Calculations on an In atom (neighbours O at 2.07, 2.10, 2.11, 2.19 and 2.61 Å; H at 2.21 Å; nearest metal Ga at 3.21 Å; 2.21 Å from the defect) at interstitial H (charge 0; as H on metal; nearest metals Zn at 1.7 Å, In at 2.2 Å, Ga at 2.7 Å, Ga at 3.1 Å and Ga at 3.2 Å) in amorphous InGaZnO4 with r²SCAN (remark: a learned potential made the glass; the structure isn't a minimum in HSE06; this form is never the stable one in HSE06) yield an atomic s spin population ρs in the PAW sphere of -0.004 electrons, a p-electron spin moment of the atom within its PAW sphere of 0.004 electrons and a d-orbital spin population in the atom's PAW sphere of 0.012 electrons. Calculations on an O atom (neighbours Zn at 1.87 Å (which has 4 O), In at 2.12 Å (5 O), In at 2.15 Å (6 O), Zn at 2.23 Å (5 O); 2.39 Å from the defect) at interstitial H (charge 0; as H on metal; nearest metals Zn at 1.8 Å, Ga at 2.7 Å, Zn at 2.9 Å, In at 2.9 Å and In at 3.2 Å) in amorphous phase of In-Ga-Zn-O with 1:1:2 cation stoichiometry with HSE06 on r2SCAN geometries (remark: a learned potential made the glass; the structure isn't a minimum in HSE06; this form is never the stable one in HSE06) yield an atomic s spin population ρs in the PAW sphere of 0.006 electrons and a p-electron spin moment of the atom within its PAW sphere of 0.065 electrons.